Simulation summary

formula, space group, case, theory, result
niobium diselenide (NbSe2), No. 205, -, GFN1-xTB (tight binding), DOS near E_F (about ±0.4 eV) 2.273 states/eV per atom; polycrystalline shear modulus in the Voigt-Reuss-Hill approximation 23.31 GPa; VRH-averaged elastic modulus E 62.37 GPa; energy difference ΔE with respect to the trigonal prismatic 2H phase 9.20 meV/atom; Poisson's ratio (Voigt–Reuss–Hill average) 0.338; aggregate compressional wave velocity V_P 3.647 km s⁻¹
K2LiScBr6, No. 124, -, M06, optical transition energy (median) 10.19 eV
Zr2Ru6C, Fm-3m, -, r²SCAN, "crystal density 10.40 g/cm3; mean NN distance 2.227 Å; lattice parameter a 7.996 Å; ⟨d_NN⟩ (Zr site, 12-fold coordination) 2.828 Å"
Sn2VMo2Se10, P-3m1, on the lattice of Sn2VMo2S10, HSE, DOS near E_F (about ±0.4 eV) 0.230 states/eV per atom; spin polarization near E_F 24.55 %; maximum spin magnetic moment on a single atom 1.734 μ_B
Ni3Ti-type TiPt3, -, under biaxial strain of +2% in the (0001) plane, HSE, calculated band gap 0.00 eV
Nb3Ru, No. 223, under uniaxial strain of +0.5% in the [111] direction, r²SCAN+rVV10, V/N 16.9 A^3/atom
BeMn3Te4, P-4m2, -, r²SCAN, directional harmonic mean hole mass ⟨1/m_h*⟩⁻¹ 0.766 m_e; maximum spin magnetic moment on a single atom 4.362 μ_B
Gd9ZnGa2, No. 65, -, HISS, net magnetization 6.06 μB per atom